Q: What does DFT-r2SCAN give for MoNiPt (Pmmn)?
A: The average volume per atom is 13.7 Å^3/atom.

Task: estimate the HSE06+D3 result for LiAlTeSe (Pna21).
Answer: calculated E_g 3.54 eV

Q: What does r2SCAN+rVV10 give for K2Zr2W13Bi2 (P4/nmm)?
A: The average volume per atom is 23.6 Å^3/atom.

Q: What does DFT-HSE06 give for LaP (lanthanum phosphide) (No. 194)?
A: The calculated E_g is 0.30 eV.

Q: What does DFT-r2SCAN give for FeTiN2 (No. 160)?
A: The elastic shear modulus is 132 GPa and the Young's modulus is 337 GPa.

Q: What does DFT-r2SCAN give for the (10-17) facet of Al3Mo8N16 (No. 166)?
A: The surface energy σ is 2.27 J m-2.

Task: estimate the r2SCAN+rVV10 result for BaGa2Te4 (No. 66).
Answer: elastic shear modulus 15 GPa and Young's modulus 38 GPa

Q: What does DFT-r2SCAN give for Pd2PTe3 (No. 164)?
A: The average volume per atom is 23.4 Å^3/atom.

Q: What does DFT (LDA) give for CaHf7C4N4 (R3m)?
A: The average volume per atom is 11.8 Å^3/atom.

Q: What does DFT-r2SCAN give for Ni16CuSn3GePTeSe (No. 107)?
A: The average volume per atom is 13.0 Å^3/atom.

Task: estimate the r2SCAN+U result for the neutral oxygen vacancy (VO) in BaNiO3 (barium nickelate) (No. 62).
Answer: change in net spin moment caused by a single vacancy 0.00 μB

Task: estimate the r2SCAN+rVV10 result for Ti13Se12S14 (P-3m1).
Answer: density 4.21 g/cc, energy relative to competing phases 38 meV/atom, crystal binding energy relative to isolated atoms 4.96 eV atom⁻¹ and N(E_F) 0.25 per eV per atom